strontium plumbate [#12]
functional: HSE
average distance d_avg from Pb to the 6 nearest atoms: 2.206 angstrom